Q: What does r2SCAN ΔSCF on HSE06 geometries give for an added Se atom (bonded to 2 Si at 2.22 Å with an angle of 105°; 2.1 Å into the amorphous SiO2 from the interface) at an N dangling bond (backed by two Si) with Se in place of the N (charge 0; 2.1 Å into the amorphous SiO2 from the interface) in a stack of SiO$_2$/Si(001) structure after nitridation (remark: atoms' shifts narrowly missed their lab check; one small model of the interface)?
A: The difference of the Se 3d binding energy from that of gaseous H2Se (the solid's counted from the valence band maximum of Si, and the gas's from the vacuum level) is -7.96 eV.